Simulation summary

r²SCAN gives NaCl (Fm-3m) (in shear on (110) along [1-10], other stresses relaxed) (remark: past the first instability in r2SCAN) a lowest phonon frequency (over a small supercell's wavevectors without the translations, negative if imaginary, at 14.9% shear strain) of -0.98 THz, a lowest phonon frequency (over a small supercell's wavevectors without the translations, negative if imaginary, at 15.8% shear strain) of -1.40 THz and a lowest phonon frequency (over a small supercell's wavevectors without the translations, negative if imaginary, at 18.4% shear strain) of -2.08 THz.

r²SCAN predicts that AlAs (F-43m) (in uniaxial strain normal to (110), lateral lattice held) has a lowest phonon frequency (over a small supercell's wavevectors without the translations, negative if imaginary, at 21% tensile strain) of 2.63 THz.

r²SCAN gives Ga2O3 (R-3c) (corundum-type structure, in tension along [0001], other stresses relaxed) (remark: past the first instability in r2SCAN) a lowest phonon frequency (over a small supercell's wavevectors without the translations, negative if imaginary, at 12.5% tensile strain) of 2.84 THz, a lowest phonon frequency (over a small supercell's wavevectors without the translations, negative if imaginary, at 15% tensile strain) of 2.10 THz and a lowest phonon frequency (over a small supercell's wavevectors without the translations, negative if imaginary, at 17.5% tensile strain) of -0.59 THz.

r²SCAN predicts that barium fluoride (BaF₂) (Fm3̄m, no. 225) (C1 fluorite lattice, fully relaxed shear along [110] on the (001) plane) (remark: past the first instability in r2SCAN) has a lowest phonon frequency (over a small supercell's wavevectors without the translations, negative if imaginary, at 24.5% shear strain) of -0.76 THz.

r²SCAN predicts that CuBe (Pm-3m) (in shear on (110) along [001], other stresses relaxed) has a lowest phonon frequency (over a small supercell's wavevectors without the translations, negative if imaginary, at 7% shear strain) of 3.27 THz and a lowest phonon frequency (over a small supercell's wavevectors without the translations, negative if imaginary, at 10.5% shear strain) of 2.38 THz.

GGA-PBEsol gives cobalt (Co) (P6₃/mmc, no. 194) (relaxed (0001)[11̄00] shear, constant hydrostatic P = 4 GPa, stress and strain measured from the pressurized state) a lowest phonon frequency (over a small supercell's wavevectors without the translations, negative if imaginary, at 8.8% shear strain) of 1.73 THz.

r²SCAN predicts that lithium fluoride (LiF) (Fm3̄m, no. 225) (under [100] uniaxial tensile stress) (remark: past the first instability in r2SCAN) has a lowest phonon frequency (over a small supercell's wavevectors without the translations, negative if imaginary, at 10% tensile strain) of -3.22 THz and a lowest phonon frequency (over a small supercell's wavevectors without the translations, negative if imaginary, at 15% tensile strain) of -4.94 THz.

r²SCAN predicts that silicon carbide (SiC) (F4̄3m, no. 216) (uniaxial tension along [100] superimposed on a constant hydrostatic pressure of 8 GPa, other stress components relaxed, stress and strain relative to the hydrostatic state) has a lowest phonon frequency (over a small supercell's wavevectors without the translations, negative if imaginary, at 30% tensile strain) of 5.31 THz.

r²SCAN predicts that quicklime (CaO) (Fm3̄m, no. 225) (under [110] uniaxial tensile stress) has a lowest phonon frequency (over a small supercell's wavevectors without the translations, negative if imaginary, at 15% tensile strain) of 0.55 THz.